DFT results

| Compound | Symmetry | System | Functional | dNN(Br–Ge) at q = +1 [Å] | off-center displacement of Br (charge state +1) [Å] | dNN(Br–Ge) at q = -1 [Å] | off-center displacement of Br (charge state -1) [Å] |
|---|---|---|---|---|---|---|---|
| GeAsSe | Pnna | Br on Se's site | r2SCAN+rVV10 | 2.47 | 0.12 | 2.36 | 0.13 |